Calculated properties

compound  space group  case  theory  remark  result
Nb4N3  I4/mmm  Ag hopping between interstitial positions  r2SCAN  -  QTAIM charge of Ag in the ground-state configuration -0.86 e; m_Ag, lowest-energy state 0 μ_B; defect-induced volume change upon relaxation, lowest-energy state 16.6 Å^3; minimum Ag-Nb distance in the ground state 2.44 Å; minimum Ag-N distance in the ground state 3.08 Å
aqueous-phase H2O2 oxidation of the Si(SiH3)(OH)2-SiH3 cluster model of Si at its Si-Si bond  -  [etchant] = 1 mol/L, no additional explicit waters, single-step oxidation  PBE0-D3(BJ)/SMD//B3LYP-D4  this method missed its lab check  ΔG of the reactant complex vs. separated reactants (25 °C) 19.5 kJ/mol; GTS − G_reactants (separated reactants) for making 2 Si-O bonds, breaking Si-Si and O-O and transferring H, at 25 °C 113.9 kJ/mol; relative Gibbs energy of the post-reaction complex (25 °C, separated reactants as zero) -515.9 kJ/mol
Fe on Mo's site beside O on S's site in free-standing monolayer 2H-MoS2  -  -  HSE06  may be a broken-symmetry spin state; such sites, shapes and spins missed their lab check  total spin moment, charge state +1 1 μ_B; total spin moment, charge state 0 2 μ_B; total spin moment, charge state -1 3 μ_B
stibnite Sb2S3  -  Bi dopant on a S site (Bi_{S}), Wyckoff position 4c, coordinated by 3 Sb at an average distance of 2.75 Å  DD-RSH-CAM  -  d_min(Bi–S), q = +7 2.49 Å; Bi off-site displacement, q = +7 0.58 Å; d_min(Bi–S), q = +5 2.53 Å; Bi off-site displacement, q = +5 1.66 Å; d_min(Bi–S), q = +3 2.55 Å; Bi off-site displacement, q = +3 1.69 Å